MnCrSnO6 (P42nm), (100) surface, ending in 2 O over O by r²SCAN+U => surface formation energy 1.28 J/m2